Simulation summary

Task: estimate the r²SCAN ΔSCF result for Si on Hf's site in monoclinic HfO2 (P21/c) (charge 0, atom: O with 1 Si at 1.71 Å and 3 Hf at 2.35 to 2.77 Å, 1.7 Å from the defect) (remark: such values missed their lab check).
Answer: core-level O 1s binding-energy shift (relative to the same site in the perfect crystal) 0.36 eV, core-level O 1s binding-energy shift (relative to the mean over O's sites in the perfect crystal) 0.60 eV, initial-state part of the O 1s shift (relative to the same site in the perfect crystal) 0.24 eV and final-state (screening) part of the O 1s shift (relative to the same site in the perfect crystal) 0.12 eV

Q: What does optB88-vdW//rev-vdW-DF2 give for the reaction CH3NC* → CH2NC* + H* on Ni-terminated δ-Ni2Si(100) (axes b < a < c) (remark: not checked against measurements)?
A: The reaction energy (each species adsorbed separately) is 0.58 eV.

Task: estimate the r²SCAN on HSE06 geometries result for the point defect Va_O in alpha-alumina (charge -1, spin 1/2, about C1 symmetry, nucleus: O with 4 Al at 1.81 to 2.02 Å, 4.29 Å from the atom with the most spin) (remark: this charge is never the stable one).
Answer: quadrupole coupling eQVzz/h of ¹⁷O 2.34 MHz and net spin on the atom (in its Voronoi cell) 0.059 electrons

Q: What does r²SCAN on r²SCAN+rVV10 geometries give for a Si atom (in Cl5Si2; bonded to 3 Cl and Si) of the adsorbed product of the step O-H* + Si2Cl6 → O-Si(SiCl3)Cl2* + HCl (SiCl3 = trichlorosilyl) on a-InGaZnO₄ (6.9 OH/nm²) (at a coverage of 0.86/nm²) (remark: one small patch, and a learned potential made the glass; the surface is metastable, as it has a lower form; the product may have lower forms)?
A: The Bader charge of Si (ground state) is 2.10 e, the Bader charge of Si (with the core hole, counting its charge) is 1.37 e and the adsorbate's gain of Bader electrons with the core hole (which overstates the charge transfer) is 0.13.

Task: estimate the optB88-vdW//rev-vdW-DF2 result for the reaction Si3H8* + F* → SiH3SiH2SiH2* + HF* on Si-terminated tetragonal WSi2(112) (remark: the same calculation in rev-vdW-DF2 missed its lab check).
Answer: activation barrier from the separately adsorbed reactants 2.03 eV

Q: What does BEEF-vdW on rescaled rev-vdW-DF2 geometries give for Ge substituting for one Si atom at a depth of 1.9 Å in Si-terminated PtSi(011) (lattice parameters b < a < c) (remark: the same calculation in rev-vdW-DF2 missed its lab check on pure metals)?
A: The substitution energy (Ge taken from solid Ge, Si returned to solid Si) is 0.49 eV and the segregation energy (from the like site 5.1 Å deep, negative if this site is favored) is 0.03 eV.

Task: estimate the LDA + Landauer transport result for the fcc Cu(111) / L10 TiAl(101) junction (listed from the bottom up, matched at 18:7 surface cells, strained by up to 1%, each crystal's close-packed rows turned from the last one's by 19°) (remark: the same calculation in r2SCAN missed its lab check on sharp joins of pure metals; an idealized interface; its magnetic state is unsure).
Answer: specific resistance 1.11 fΩ m², mean electron reflection probability (incident from the lower Cu) 57.9 %, mean electron reflection probability (incident from the upper TiAl) 46.2 % and Landauer conductance per area 0.4696 ×10¹⁵ S/m²

Q: What does LAK on r²SCAN geometries give for an In atom (neighbours O at 2.07, 2.10, 2.13, 2.18 and 2.29 Å; nearest metal In at 3.13 Å; 2.34 Å from the defect) at an O vacancy (charge +2; the missing O was bonded to 4 In; nearest metals In at 1.8 Å, In at 2.3 Å, In at 2.7 Å, In at 2.7 Å and In at 3.4 Å) in amorphous In-Zn oxide (In:Zn = 1:1) (remark: such values missed their lab check, which had only other elements; a learned potential made the glass; the structure isn't a minimum in HSE06; includes a lasting rearrangement of the glass)?
A: The quadrupole coupling C_Q of ¹¹⁵In is -174 MHz and the field-gradient asymmetry η is 0.52.

Q: What does HSE give for a Si atom (bonded to 2 O at 1.61 to 1.65 Å and 2 C at 1.89 to 2.10 Å; 1.4 Å from the defect's centre; 0.5 Å into the amorphous SiO2 from the interface) at an O vacancy (charge 0; 0.6 Å into the amorphous SiO2 from the interface) in a stack of SiO₂/4H-SiC(112̄0) interface (remark: one small model of the interface)?
A: The intrinsic-atomic-orbital (IAO) charge of Si (ground state) is 1.49 e.

Q: What does ωB97M-V//PBE0-D3(BJ) give for gaseous AuMe3(OH2)?
A: The ground-state spin multiplicity is 1.

Q: What does ωB97X-D3(BJ) give for the gas-phase abstraction MoH2Cp2 + Cl → MoHCp2 + HCl?
A: The Hirshfeld charge on the Mo in the first product is 0.36 e, the Cl-H distance (new bond in the second product) is 1.28 Å, the Cl-H Mayer bond order (new bond in the second product) is 0.99 and the Hirshfeld charge on the Cl in the second product is -0.13 e.

Task: estimate the PBEsol (partly with r²SCAN force constants) + T-matrix and Boltzmann transport result for the point defect Mg_Si in zinc-blende GeSi (#216) (ordered model, q = -2, n_def = 1×10²⁰ cm⁻³, without phonon-carrier scattering) (remark: the same calculation in r2SCAN missed its lab check on dopants that give free carriers; the change in the bonds probably reaches beyond the atoms calculated; the real, disordered material conducts heat much less well).
Answer: reduction of the lattice thermal conductivity at 300 K 61 % and added thermal resistivity at 300 K 15 m K/kW

Q: What does PBEsol+SOC + Landauer transport give for the Ru(0001)/PtSi(010) junction between hcp Ru and MnP-type PtSi (from bottom to top, interface supercell of 16:3 surface cells, strain no more than 2.5%, close-packed rows 8° off those of the crystal before) (remark: the same calculation in r2SCAN missed its lab check on sharp joins of pure metals; an idealized interface; a lower structure may exist)?
A: The specific resistance is 2.46 fΩ m², the mean electron reflection probability (incident from the lower Ru) is 85.1 %, the mean electron reflection probability (incident from the upper PtSi) is 36.9 % and the Landauer conductance per area is 0.2477 ×10¹⁵ S/m².

Q: What does HSE06 on r²SCAN geometries give for the γ-line for a rigid shift of 1/6[112̄] on the (111) plane of germanium (#227) (glide set, 3% normal compression of the slip plane, enthalpy-type fault energy at the fixed normal stress this strain produces) (remark: not checked against measurements)?
A: The unstable stacking fault energy (relaxed only along the normal) is 1885 mJ/m² and the fault energy after the whole slip (relaxed only along the normal) is 81.8 mJ/m².

Q: What does RPBE give for the Σ11 (113) twin boundary in B20 CoSi (remark: not checked against measurements)?
A: The grain boundary energy is 1.031 J/m².

Task: estimate the HISS result for a Si vacancy with added H near the interface of HfO2/SiO2 on Si0.75Ge0.25(001) strained to Si (3.1 Å into the Si0.75Ge0.25 from interface 1, the upper (001) face of Si0.75Ge0.25 against SiO2) (remark: one site in one model; the defect moves or rebonds away from this site; an unsure charge correction; not checked against measurements).
Answer: binding energy (positive if bound) relative to a free H atom (charge -4 before and after) 2.62 eV, binding energy (positive if bound) relative to a free H atom (Fermi level at the VBM of Si0.75Ge0.25) 2.65 eV, binding energy (positive if bound) relative to a free H atom (Fermi level at mid-gap of Si0.75Ge0.25) 2.62 eV and binding energy (positive if bound) relative to a free H atom (Fermi level at the CBM of Si0.75Ge0.25) 2.62 eV